First-principles data

When As2TeSeBr2 (Cm) is calculated with LDA, the V/N is 26.3 A^3/atom.